| crystal | space group | system | theory | result |
|---|---|---|---|---|
| Cu19Sn16 | P1 | (010) surface | DFT (r2SCAN) | surface energy 0.89 J/m2 |
| Ba3 O9 Te2 | No. 194 | - | hybrid DFT (HSE06) | theoretical band gap 4.54 eV |
| O4 Ti2 V1 | No. 74 | - | r²SCAN+U | largest atomic moment 2.16 μB; magnetisation 0.15 T; lead of parallel spins over the best other order -155 meV per magnetic atom |
| ScSi | Pnma | - | DFT (r2SCAN) | formation energy -0.86 eV/atom |